Q: What does DFT-HSE06 give for RbFePdF6 in F-43m?
A: The ΔE_f is -2.33 eV per atom.

Q: What does DFT-r2SCAN give for cuprous tetrafluoroborate (CuBF4) in No. 63?
A: The magnetic moment per atom is 0.00 μB per atom.

Q: What does DFT-r2SCAN give for tricalcium divanadate (Ca3V2O8) in No. 12?
A: The mean atomic volume is 12.9 Å^3/atom.

Q: What does DFT-HSE06 give for calcium chloride iodide (CaICl) in No. 166?
A: The calculated E_g^dir is 5.43 eV.

Q: What does DFT-HSE06 give for PdClF in No. 4?
A: The calculated E_gap is 2.39 eV.

Task: estimate the DFT-HSE06 result for bismuth orthoborate (BiBO3) in No. 160.
Answer: calculated E_gap 4.40 eV

Q: What does DFT-PBE give for CoNi7 in No. 123?
A: The magnetic moment per atom is 0.78 μB per atom.

Q: What does BEEF-vdW give for D88 Zr5Si3 (compare: mixture)?
A: The formation energy calculated with the BEEF-vdW functional is -0.817 eV per atom, the formation energy uncertainty from the BEEF-vdW ensemble is 0.135 eV per atom, the spread of ΔE = E − E(competing-phase mixture) is 19 meV atom⁻¹ and the share of ensemble functionals that energetically favor it over the mixture of competing phases is 5 %.
In experiments on Zr5Si3 (P63/mcm), the formation enthalpy is -0.7957 eV/atom (hexagonal).

Task: estimate the DFT-r2SCAN result for Sr2RuTcO6 in No. 14.
Answer: mean atomic volume 12.2 Å^3/atom

Task: estimate the r2SCAN+rVV10 result for Ra4Ba2Au3As3 in No. 164.
Answer: mean atomic volume 38.8 Å^3/atom

Task: estimate the r2SCAN+rVV10 result for KAu3Tl2As2 in No. 166.
Answer: theoretical density 9.61 g/cm³ and E_coh per atom 3.11 eV per atom

Task: estimate the DFT-HSE06 result for KTl2(CO3)Cl in No. 194.
Answer: calculated E_gap 3.81 eV

Task: estimate the DFT-PBE result for Li2BaZnAs2 in No. 12 (NSP calculation).
Answer: mean atomic volume 21.8 Å^3/atom

Q: What does DFT-r2SCAN give for Cu3Co3O8 in No. 44?
A: The theoretical density is 6.13 g/cm³, the energy above the convex hull of competing phases is 44 meV atom⁻¹, the E_coh per atom is 4.48 eV per atom and the total density of states (TDOS) at E_F is 0.38 per eV per atom.

Task: estimate the DFT-PBE result for calcium hexafluoroplatinate(IV) (CaPtF6) in No. 148.
Answer: bulk modulus B 12 GPa

Q: What does DFT-r2SCAN give for Cs3LiAu4 in No. 59?
A: The magnetic moment per atom is 0.00 μB per atom.

Q: What does DFT-r2SCAN give for ZrCuAs in No. 194?
A: The magnetic moment per atom is 0.00 μB per atom.

Q: What does DFT-HSE06 give for KCoF4 in No. 160?
A: The theoretical density is 3.39 g/cm³ and the energy above the convex hull of competing phases is 74 meV atom⁻¹.

Task: estimate the DFT-r2SCAN result for Tm2ZnIn in Fm-3m.
Answer: ΔE_f -0.48 eV per atom

Task: estimate the DFT-r2SCAN result for ZnFeGaSe4 in No. 82.
Answer: maximum magnetic moment on an individual atom 3.61 μB, saturation magnetisation μ_0M_s 0.00 T and energy change from FM to the most stable non-FM ordering -65 meV per magnetic atom

Q: What does DFT-r2SCAN give for lithium nitridoborate (Li3BN2) in No. 164?
A: The magnetic moment per atom is 0.00 μB per atom.

Q: What does DFT-r2SCAN give for Li2Ni5CdSn2 in No. 160?
A: The theoretical density is 8.06 g/cm³, the energy above the convex hull of competing phases is 74 meV atom⁻¹, the E_coh per atom is 3.53 eV per atom and the total density of states (TDOS) at E_F is 0.58 per eV per atom.

Task: estimate the r2SCAN+rVV10 result for KBi2O4 in R32.
Answer: ΔE_f -1.22 eV per atom

Task: estimate the r2SCAN+U result for FeGe2AsO8 in No. 71.
Answer: theoretical density 5.82 g/cm³ and energy above the convex hull of competing phases 48 meV atom⁻¹

Task: estimate the DFT-r2SCAN result for KBaCaNbO5 in P4/nmm.
Answer: theoretical density 4.57 g/cm³ and E_coh per atom 5.63 eV per atom

Q: What does DFT-r2SCAN give for Li3AlO3 in P-31m?
A: The theoretical density is 2.76 g/cm³, the energy above the convex hull of competing phases is 193 meV atom⁻¹ and the E_coh per atom is 4.77 eV per atom.

Task: estimate the r2SCAN+rVV10 result for NaYBe4N4 in No. 140.
Answer: bulk modulus B 103 GPa

Q: What does DFT-PBE give for NaLi3Au2Bi2 in No. 6?
A: The ΔE_f is -0.40 eV per atom.

Task: estimate the DFT-PBE result for BaB2O2F4 in No. 5.
Answer: ΔE_f -3.05 eV per atom

Task: estimate the DFT-r2SCAN result for KBiSe2 in No. 166.
Answer: theoretical density 5.51 g/cm³, energy above the convex hull of competing phases -59 meV atom⁻¹ and E_coh per atom 2.97 eV per atom

Q: What does DFT-PBE give for CrRh in P4/mmm?
A: The ΔE_f is -0.08 eV per atom.

Task: estimate the DFT-HSE06 result for matlockite-type strontium fluoride iodide.
Answer: calculated E_g^dir 5.53 eV